Computed values

| formula | space group | method | theoretical band gap [eV] |
|---|---|---|---|
| rhombohedral CeBr2 | No. 160 | r2SCAN+rVV10 | 0.47 |
| NaIn2F7 | Cmmm | r²SCAN | 4.69 |